Simulation summary

formula	system	method	remark	number of contacts from film Zr to electrode Al, normalized by interface area [per nm²]	shortest Zr(film)–Al(electrode) distance [Å]	mean contact distance d(Zr_film–Al_electrode) [Å]	number of contacts from film Hf to electrode Al, normalized by interface area [per nm²]	shortest Hf(film)–Al(electrode) distance [Å]	mean contact distance d(Hf_film–Al_electrode) [Å]
RuAl(110)/FE-Hf0.5Zr0.5O2(001) (Pca2_1)/RuAl(110) junction at zero bias (short circuit)	8 cation planes thick, ordered alloy, CsCl-type RuAl strained to fit the film, abrupt single-domain model, polarization counted from cubic fluorite, with 1 O removed for each outermost cation at its top interface, polarized away from the top interface, at the interface that the polarization points away from	r2SCAN+rVV10	not checked against measurements	7.6	2.95	3.19	5.0	2.96	3.02